PBE gives PtNiSi2 (Pmc21) (+2% uniaxial strain along [010]) an average volume per atom of 13.9 Å³/atom.